When WMo2O8 (space group P-3m1) is calculated with LDA, the formation energy is -2.23 eV/atom.
We ran HSE06 on a (0 1 0)-oriented surface of Ag2SnSe3 (space group Imm2) (d_slab = 12.6 Å) and found that its ionization energy is 5.44 eV.
When Cd4S3Se (space group Pmmm) is calculated with HSE06, the formation energy is -0.60 eV/atom.
We ran r²SCAN on a C-for-N substitution (C_{N}) (next to 1 Mo and 5 Nb) in Nb3MoN4 (space group Amm2) (x_C = 8.33%) and found that its density of states within about 0.4 eV of the Fermi level is 0.188 states/eV per atom.
We ran MACE-MPA-0 (machine-learned potential) on Nb3W4Mo (space group P4mm) and found that its lowest optical phonon at the zone centre (negative if imaginary) is 53.94 cm⁻¹.
When a Cd-for-Lu substitution (Cd_{Lu}) in YLu2TaO7 (space group Cmcm) (sublattice concentration 1/8) is calculated with HSE06, the theoretical widest gap near the Fermi level is 3.484 eV, the theoretical gap between filled and empty levels is 1.681 eV, the net spin moment of the cell is 1 μB and the largest spin moment on one atom is 0.747 μB.
We ran r²SCAN on SnGePb3Si3 (space group Cm) and found that its density of states within about 0.4 eV of the Fermi level is 0.125 states/eV per atom.
When a (0 1 0)-oriented surface of Ga2Si2O7 (space group P21/c) (d_slab = 4.7 Å) is calculated with BEEF-vdW (remark: doubtful: it includes the strain energy of another functional's geometry), the surface energy is 0.83 J/m2.
When the (10-10) surface of FeCo5 (space group P-3m1) (13.6 Å film) is calculated with r²SCAN (remark: doubtful: it includes the strain energy of another functional's geometry), the surface energy is 3.69 J/m2.
We ran HSE06 on Au4In3Sb (space group I4/mmm) (remark: doubtful) and found that its density of states within about 0.4 eV of the Fermi level is 0.298 states/eV per atom.
When a (0 1 0)-oriented surface of MgLa2Co2 (space group Immm) (d_slab = 5.7 Å) is calculated with AM05 (remark: doubtful: it includes the strain energy of another functional's geometry), the surface energy is 1.08 J/m2.
When Sr2MgPd4Sb3 (space group P-4m2) is calculated with PBEsol, the density of states within about 0.4 eV of the Fermi level is 0.431 states/eV per atom.
We ran MACE-MPA-0 (machine-learned potential) on Na substituting for Rb in RbICl (space group P-1) (1 in 10) and found that its substitution energy is 0.66 eV.
When a Sn-for-Bi substitution (Sn_{Bi}) in a sheet of NiBi2F8 (sublattice concentration 1/6) is calculated with PBEsol (remark: not the ground state; doubtful), the ionization energy is 6.47 eV.
We ran vdW-DF-cx on ScHfN (space group P3m1) and found that its density of states within about 0.2 eV of the Fermi level is 0.722 states/eV per atom and its mean Fermi velocity is 2.710 10⁵ m/s.
When Ca2Pd3RhGe2P2 (space group C2) is calculated with MACE-MPA-0 (machine-learned potential), the bulk modulus is 88 GPa.
We ran PET-MAD-S 1.6+D3(BJ) (machine-learned potential) on Ba4SiCl4 (space group C2/m) and found that its bulk modulus is 20 GPa.
When a (0 1 0)-oriented surface of Au2Ag12In5 (space group C2/m) (d_slab = 7.7 Å) is calculated with PBEsol, the work function is 4.47 eV.
We ran r²SCAN on Ti3Mo (space group Imma) (remark: doubtful: it includes the strain energy of another functional's geometry) and found that its formation energy is 0.03 eV/atom.
We ran r²SCAN on LaNiGe2 (space group Cmcm) and found that its volume is 19.3 Å³/atom.
When Hf5CN4 (space group I4/mmm) is calculated with PET-OMAD-S (machine-learned potential), the elastic constant C44 is 129.0 GPa, the Poisson's ratio (Hill average) is 0.239, the longitudinal speed of sound in a polycrystal is 5.884 km/s, the transverse speed of sound in a polycrystal is 3.445 km/s and the elastic Debye temperature is 503.3 K.
When a neutral Sn vacancy defect (Vac_{Sn}) in Mg2HfSnO6 (space group R3) (40-atom simulation cell) is calculated with PBEsol, the net spin moment of the cell is 4 μB and the largest spin moment on one atom is 0.587 μB.
When a K-for-W substitution (K_{W}) (5-fold site) in alpha-La2W2O9 (sublattice concentration 1/4) is calculated with r2SCAN50 (remark: doubtful), the theoretical widest gap near the Fermi level is 5.202 eV.
We ran TPSSh on a Se-for-Mg substitution (Se_{Mg}) in MgCN2 (space group R-3m) (x_Se = 6.25%) and found that its theoretical widest gap near the Fermi level is 2.969 eV and its theoretical gap between filled and empty levels is 2.969 eV.